Simulation summary

ωB97M-V//ωB97X-D3(BJ) gives the gas-phase dissociative electron attachment e⁻ + IrCp(CO)(CNMe) → Ir(CO)(CNMe)⁻ + Cp (CNMe: methyl isocyanide) (remark: not checked against measurements; far from the other functionals) a 0 K thermochemical threshold energy of 2.71 eV. rev-vdW-DF2 gives gaseous GaC8H18NO, the monomer of Ga2(C6H12NO)2(Me)4 (C6H12NO has SMILES CC([O-])=NC(C)(C)C) (from the crystal with space group P-1, hypothetical packing copied from the Al analogue) (remark: a free molecule has an imaginary mode) a net dipole moment of 3.06 D. DFT-r2SCAN predicts that the Cd-doped (10-11)[1-210] symmetric tilt GB in hcp Ti (substituted for Ti where the boundary is most open, one solute atom per 0.78 nm² of grain boundary) (remark: this method missed its lab check) has a ΔE_seg (bulk Ti substitutional reference, negative = exothermic segregation) of -0.08 eV. B2GP-PLYP-D3(BJ)//ωB97X-D3(BJ) gives the gas-phase dissociative ionization e⁻ + AlMe3(NCMe) → AlMe2(NCMe) + CH3⁺ + 2 e⁻ (NCMe: acetonitrile) (remark: not checked against measurements) a 0 K thermochemical threshold energy of 12.91 eV. transition-state theory on HSE06-D3(BJ)//r2SCAN+rVV10 gives the reaction SiH2Cl2(g) → SiHCl2* + H* (dissociative adsorption) at two neighbouring rebonded atoms at a step's foot (bare Si and bare Si) on clean vicinal Si(001)-2×1 with rebonded SB steps (4.73 nm² supercell) (remark: r2SCAN+rVV10 missed its lab check on barriers; the steps were kept buckled, though a level form with spins is lower in some methods) a log10 r (r in s⁻¹ per free site), from the gas phase at 1 Torr and 800 °C of 4.1, a log10 r (r in s⁻¹ per free site), from the gas phase at 1 Torr and 1000 °C of 3.8, a log10 k (s⁻¹) for barrier crossing from the adsorbed state, 400 °C of 10.8, a log10 k (s⁻¹) for barrier crossing from the adsorbed state, 600 °C of 11.0, a log10 k (s⁻¹) for barrier crossing from the adsorbed state, 800 °C of 11.2 and a log10 k (s⁻¹) for barrier crossing from the adsorbed state, 1000 °C of 11.4. DFT-r2SCAN predicts that an O atom (bonded to 2 In and 1 Ga; 3.27 Å from the defect) at interstitial H (charge +1; as a hydroxyl; nearest metals Ga at 2.4 Å, Ga at 2.6 Å, In at 2.7 Å, In at 2.8 Å and Ga at 2.9 Å) in amorphous InGaZnO4 (cooled at 270 K/ps) (remark: not checked against measurements; a learned potential made the glass; without the cell's charged background, about 0.2 eV higher per unit of positive charge; with the core hole its sign may differ) has an initial-state O 1s core-level shift (CLS) from the mean O binding energy in the defect-free film of 0.16 eV and an initial-state ΔBE(O 1s) vs. the same atom without the defect of 0.19 eV. rev-vdW-DF2//r2SCAN+rVV10 gives the reaction Al (adatom) + Ge (top layer) → Al (top layer) + Ge (adatom) (incorporation of an adatom) on clean Ge(001)-2×1 (2.56 nm² cell) (remark: not checked against measurements) an E_inc (negative = favorable) of -0.15 eV. rev-vdW-DF2 gives MoF6* → MoF5* + F* on the Si-terminated tetragonal MoSi2(112) surface (remark: this method puts whole depositions too far uphill) a ΔE_r (each adsorbed species calculated separately) of -1.19 eV. DFT-r2SCAN gives interstitial hydrogen at the (101)/[010] symmetric tilt boundary in θ-phase CuAl2 (solute concentration at the boundary of 1 atom/0.92 nm²) (remark: not checked against measurements; a lower structure of the clean boundary exists) a segregation energy of the most favorable segregation site, with respect to an interstitial site in bulk CuAl2 (negative for binding) of -0.14 eV. ωB97M-V//ωB97X-D3(BJ) gives the gas-phase dissociation Ga(allyl)2⁺ → Ga(allyl)⁺ + allyl (remark: not checked against measurements) a 0 K dissociation energy of 1.90 eV. LAK with a full core hole on r2SCAN geometries gives an O atom (neighbours Ga at 1.83 Å (which has 4 O), In at 2.12 Å (5 O), In at 2.14 Å (6 O); 3.62 Å from the defect) at an O vacancy (charge 0; the missing O was bonded to 2 In and 1 Ga; nearest metals Ga at 1.6 Å, In at 2.0 Å, In at 2.6 Å, In at 2.9 Å and In at 3.7 Å) in In-Ga-O in the amorphous phase (In:Ga at. ratio 3:1) (broadening width 1 eV, energies corrected to reproduce the experimental peak in ZnO) (remark: such values missed their lab check; a learned potential made the glass) an O K-edge onset energy (σ = 0.25 Mb) of 531.93 eV, an O K-edge absorption centroid position in the 528–548 eV window of 538.32 eV, a position of the 1st of 2 absorption peaks at the O K edge of 533.9 eV and a hν at the 2nd of 2 O K-edge absorption maxima of 536.6 eV. ωB97M-V//r2SCAN+rVV10 predicts that the reaction Y(CH3)2* + F* → Y vacancy + YF(CH3)2(g) at a top Y atom (originally bonded to 3 O and 3 F) on Y2O3(111) (bixbyite, Ia-3, fluorinated surface, 3.1 F/nm²) (1.94 nm² supercell) (remark: not checked against measurements; a state may be metastable) has a ΔE_des of the etch product of 8.45 eV. HSE06 on r2SCAN+rVV10 geometries gives antipolar o-Hf0.5Zr0.5O2 (Pbca) with 12.5% Sc cation substitution compensated by 3.12% vacancies on the O sublattice (fully relaxed, single Hf14Zr14Sc4O62 SQS) (remark: not checked against measurements) an energy relative to the polar o-phase (Pca2_1) of -0.4 meV per formula unit. DFT-r2SCAN gives ZnO (P63mc) (wurtzite structure, in shear on (10-10) along [0001], other stresses relaxed) a small-strain shear modulus of 39 GPa. DFT-r2SCAN gives an In atom (bonded to 6 O; 3.78 Å from the defect) at interstitial H (charge -1; as H on metal; nearest metals In at 1.8 Å, Ga at 1.8 Å, Zn at 2.8 Å, Ga at 3.0 Å and In at 3.1 Å) in amorphous In-Ga-Zn oxide (In:Ga:Zn = 2:3:1) (remark: such values missed their lab check, which had only other elements; a learned potential made the glass; usually not the lowest form at this charge) a quadrupole coupling constant C_Q of ¹¹⁵In of 190 MHz and a quadrupole asymmetry parameter η of 0.26. optB88-vdW//rev-vdW-DF2 predicts that the reaction AlH2Br* → AlHBr* + H* on W(110) (remark: the same calculation in rev-vdW-DF2 missed its lab check) has a forward activation barrier from the adsorbed reactant of 0.03 eV and an apparent activation barrier, referenced to the gas-phase reactant of -3.26 eV. transition-state theory on CCSD(T)//PBE0-D3(BJ) predicts that the gas-phase reaction PCl3 + H2O → PCl2(OH) + HCl (remark: not checked against measurements; the barrier from the reactants' complex may be much higher) has a base-10 logarithm of the per-molecule reaction rate in s⁻¹ at 200 °C and p(co-reactant) = 100 Pa of -18.0, a base-10 logarithm of the per-molecule reaction rate in s⁻¹ at 300 °C and p(co-reactant) = 100 Pa of -14.4 and a base-10 logarithm of the per-molecule reaction rate in s⁻¹ at 400 °C and p(co-reactant) = 100 Pa of -11.8. B2GP-PLYP-D3(BJ)//ωB97X-D3(BJ) predicts that the gas-phase dissociation GaMe(NEt2) → GaMe + NEt2 (remark: not checked against measurements) has a D_0 of 1.61 eV. optB88-vdW//rev-vdW-DF2 gives MoOF2* on Mo(321) (remark: the same calculation in rev-vdW-DF2 missed its lab check on binding energies; some starts fell apart, so it may be short-lived) a Gibbs adsorption energy within the harmonic approximation at 200 °C and 10 Pa of -3.95 eV, a Gibbs adsorption energy within the harmonic approximation at 300 °C and 10 Pa of -3.65 eV and a Gibbs adsorption energy within the harmonic approximation at 400 °C and 10 Pa of -3.35 eV. optB88-vdW//rev-vdW-DF2 predicts that a cyclo[C(CH)CCHCHCH] adsorbate on IrSi(011) with Si termination (axes b < a < c) (remark: the same calculation in rev-vdW-DF2 missed its lab check) has an E_f (vs. CH4(g), H2(g)) of 6.91 eV. HSE06 on r2SCAN+rVV10 geometries gives polar orthorhombic (Pca21) Hf0.5Zr0.5O2 with Sb on 6.25% of the cation sites and compensating vacancies on 1.56% of the O sites (stress-free, one quasi-random Hf15Zr15Sb2O63 cell, uniform polarization reversal through the tetragonal structure) (remark: the tetragonal structure is distorted) a calculated VBM–CBM gap (at the transition state) of 3.65 eV. r2SCAN+rVV10//rev-vdW-DF2 predicts that the elementary step *SiCl3N(C(CH3)(NCH(CH3)2))(CH(CH3)2) → *SiCl3 + *iPr-amd on the Si termination of CoSi2(111) (iPr-amd: N,N'-diisopropylacetamidinate) (remark: not checked against measurements; a lower, chelated state may have been missed) has a ΔE_r (each adsorbed species calculated separately) of -1.94 eV. HSE06 on r2SCAN geometries gives an O atom (bonded to 4 In; 3.49 Å from the defect) at interstitial H (charge -1; as H on metal; nearest metals In at 1.8 Å, In at 2.0 Å, In at 2.9 Å, In at 3.0 Å and Ga at 3.0 Å) in a-In–Ga–Zn–O with cation ratio In:Ga:Zn = 4:1:1 (remark: such values missed their lab check; a learned potential made the glass; usually not the lowest form at this charge) a ¹⁷O quadrupole coupling constant (C_Q) of -2.80 MHz. rev-vdW-DF2 predicts that CN/Co(0001) (supercell area of 0.85 nm²) has a φ (coverage 4.7 nm⁻²) of 5.75 eV, a Δq_Bader per adsorbate (mean, negative for electron gain) at 4.7 nm⁻² of -0.90 e, a φ (coverage 8.2 nm⁻²) of 6.95 eV, a Δq_Bader per adsorbate (mean, negative for electron gain) at 8.2 nm⁻² of -0.64 e, a φ (coverage 9.4 nm⁻²) of 7.48 eV and a Δq_Bader per adsorbate (mean, negative for electron gain) at 9.4 nm⁻² of -0.58 e.